monoclinic BaBiO3 [#12], biaxially strained by +3% in the (100) plane
functional: DFT (PBE)
remark: doubtful: the gap is so narrow that the bands may be crossed or inverted
calculated band gap: 0.02 eV

SnCdO2 [P4mm]
functional: HSE06@PBE
calculated band gap: 1.10 eV

HfSn3S7Se [P3m1], at 4.5 GPa
functional: DFT-LDA
calculated band gap: 0.34 eV

CuFe6Sn4 [#166], at 20 gigapascals
functional: DFT-LDA
calculated band gap: 0.00 eV

Ti4Nb3Al9 [P4/mmm], -3% biaxial strain in the (001) plane
functional: DFT-LDA
calculated band gap: 0.00 eV

CrI6Ti [#146]
functional: LAK
calculated band gap: 0.00 eV

GaS2SbTe [#44], at 4 gigapascals
functional: PBE0
calculated band gap: 1.07 eV

AlN6Sc2Y3 [#8], ε_biax = +1.6% in the (100) plane, all other strains zero
functional: DFT (PBE)
calculated band gap: 0.34 eV

HfO2 [#29], shear strain of +4.5% between the [100] and [010] directions
functional: DFT (PBEsol)
calculated band gap: 4.37 eV
observed: unstrained HfO2 (phase not stated): band gap 6.0 eV

NaZnAs [P4/nmm], +2.25% biaxial strain in the (001) plane, other dimensions held
functional: HSE06@PBE
calculated band gap: 1.12 eV

GeTe [#216]
functional: hybrid DFT (HSE06)
remark: doubtful: the step to a band edge, which was taken from another method's bands, may not hold here
calculated band gap: 0.00 eV
observed: GeTe (amorphous): optical gap 0.7 eV (298 K, Tauc extrapolation, optical absorption)

AuBiBr6Cs2 [#123], at 2 gigapascals
functional: DFT (r2SCAN)
calculated band gap: 0.00 eV

t-O2Zr, -1.5% [110] uniaxial strain
functional: DFT (PBE)
calculated band gap: 4.10 eV
observed: unstrained O2Zr (tetragonal, P42/nmc): band gap 5.8 eV

Ni2GeSi [P21/m], on the lattice of Pt2GeSi
functional: DFT (r2SCAN)
calculated band gap: 0.00 eV

AlInO3 [#161], biaxially strained by +3% in the (0001) plane
functional: PBE0@PBE
calculated band gap: 4.14 eV

Au3ClCsSb [#156]
functional: HSE06@PBE
calculated band gap: 1.13 eV